First-principles data

Ca2PdH4 (space group I4/mmm) was studied in revTPSS, where its computed largest Eg near the Fermi energy equals 0.231 eV and its computed energy gap between occupied and unoccupied states equals 0.231 eV.
IrRh3Co4Al8 (space group No. 123) was studied in BEEF-vdW, where its ΔHf equals -0.81 eV atom⁻¹.
Within HSE06 hybrid DFT, Rb2WClI2Br3 (space group No. 42) (remark: doubtful: it includes the strain energy of another functional's geometry) is found to have a ΔHf of -1.07 eV atom⁻¹.
Within mBEEF, tellurium-site iodine in Sc6CuTe2 (space group No. 189) (1 in 6) (remark: doubtful: it includes the strain energy of another functional's geometry) is found to have an energy of substitution of 1.44 eV.
P substituting for S (next to 2 Cd, 1 Cu and 1 Ga) in CuCdGaS3 (space group Cm) (1 in 18) was studied in r2SCAN meta-GGA, where its energy of substitution equals 1.65 eV.
Ge5Si4C (space group No. 160) was studied in PET-OMat-S (machine-learned potential), where its lowest zone-center optical phonon frequency (negative if imaginary) equals 53.28 cm^-1.
Within DFT-LDA, a substitutional zirconium dopant in bcc Na (1 in 32) (remark: doubtful: the k-mesh, or the interpolation on it, may be too coarse) is found to have an average DOS within approximately ±0.4 eV of the Fermi level of 0.652 states/eV per atom.
Within HSE06 hybrid DFT, a (001)-oriented surface of ScAu4 (space group No. 87) (6.0 Å film) is found to have a workfunction of 4.24 eV.
A sheet of NbWMoSe6 (space group Cm) (2 layers) was studied in rVV10, where its workfunction equals 5.50 eV.
Within B1WC, Zn2Sn2P2BiSb (space group No. 1) (remark: doubtful) is found to have a computed band-gap energy of 0.68 eV.
Within DFT (PBEsol), neutral antisite cobalt on the sulfur sublattice (3-fold site) in Co4InS8 (space group No. 216) (26-atom cell) is found to have an average DOS within approximately ±0.4 eV of the Fermi level of 0.664 states/eV per atom, a spin polarization near the Fermi level of -20.24 %, a net spin magnetization integrated over the cell of 2.475 Bohr magnetons and a maximum atom-resolved spin moment of 1.821 Bohr magnetons.
Within DFT-LDA, Ba2Cu3NiP8 (space group No. 115) is found to have an average DOS within approximately ±0.4 eV of the Fermi level of 0.210 states/eV per atom.
Within HSE06 hybrid DFT, Cd2Hg2Se3Te (space group No. 1) is found to have a computed largest Eg near the Fermi energy of 0.398 eV and a computed energy gap between occupied and unoccupied states of 0.398 eV.
Sr3SeTe2 (space group Immm) was studied in SevenNet-0 (machine-learned potential), where its ΔHf equals -1.85 eV atom⁻¹.
Within DFT-LDA, a (110)-oriented surface of ScZr4N5 (space group No. 87) (10.1 Å film) is found to have a workfunction of 2.80 eV.
Na6Ca3Ge3Se2Br16 (space group No. 1) (far pair) was studied in r2SCAN meta-GGA, where its binding energy Eb of the defect pair (negative for attraction) equals -0.114 eV.
Within DFT (PBEsol), Ta2Ni9Al (space group No. 123) is found to have an average DOS within approximately ±0.4 eV of the Fermi level of 0.833 states/eV per atom.
Within r2SCAN meta-GGA, Fe2CoNi3 (space group No. 164) is found to have a ΔHf of 0.00 eV atom⁻¹.
Within DFT (PBEsol), a (110)-oriented surface of anatase (TiO2) (5.3 Å film) is found to have an ionization potential (IP) of 7.26 eV. Experiment gives TiO2 (anatase, I41/amd) an ionisation energy of 7.3 eV (valence band maximum relative to vacuum).
Within r2SCAN meta-GGA, Zr4CN2O (space group Cmmm) is found to have a ΔHf of -1.98 eV atom⁻¹.
A neutral missing europium atom in EuAgP (space group No. 194) (24-atom cell) was studied in HSE06 hybrid DFT, where its spin polarization near the Fermi level equals 76.12 %, its net spin magnetization integrated over the cell equals 47.96 Bohr magnetons and its maximum atom-resolved spin moment equals 6.895 Bohr magnetons.
Cr12FeRu2 (space group No. 87) was studied in PET-OMat-S (machine-learned potential), where its elastic stiffness coefficient c44 equals 103.0 GPa, its highest phonon frequency at q = 0 for the cell used in the calculation equals 318.8 cm^-1, its formation energy referenced to the I4/m phases of Cr4Ru and Cr4Fe equals 1.399 meV atom⁻¹, its Poisson's ratio (Voigt–Reuss–Hill average) equals 0.287, its polycrystalline longitudinal sound velocity equals 6.612 km s⁻¹ and its polycrystalline shear wave velocity equals 3.612 km s⁻¹.
Within PET-MAD-S 1.6 (machine-learned potential), Ti2WAl (space group No. 123) (remark: without LO-TO splitting) is found to have an ω_max(Γ) of 319 cm^-1.
Within r2SCAN+rVV10, Bi substituting for Te in K2HgTe2 (space group Ibam) (1 in 12) (remark: doubtful: it includes the strain energy of another functional's geometry) is found to have an energy of substitution of 1.79 eV.